Calculations on the (010) surface of demicheleite-(I) (bismuth sulfoiodide) (Pnma, No. 62) (thickness t = 8.4 Å) with PBEsol yield a surface energy of 0.32 J m-2. Calculations on monoclinic Hf6ZrN7 (C2/m, No. 12) with PBE yield a lattice parameter along the a axis of 10.15 Å, a b of 4.545 Å, a cell parameter along the c axis of 7.188 Å and a lattice angle β of the conventional cell of 98.16 deg. Calculations on monoclinic Ga2Al2Se5S (Cm, No. 8) with rev-vdW-DF2 (remark: doubtful: it includes the strain energy of another functional's geometry) yield a ΔE_f of -0.68 eV/atom. With r2SCAN, we obtain for a sheet of HfTiSe4 a lattice parameter along the a axis of 3.677 Å, a b of 6.368 Å and a height difference Δz between the highest and lowest atoms of 3.105 Å.